First-principles data

Within r2SCAN+rVV10, Nb5S2 (I4/mmm) is found to have an ε″ (interband, 0.5 eV) of 89, an ε″ (interband, 0.75 eV) of 60, an ε″ (interband, 1 eV) of 39, an ε″ (interband, 1.25 eV) of 37, an ε″ (interband, 1.5 eV) of 34 and an ε″ (interband, 2 eV) of 22.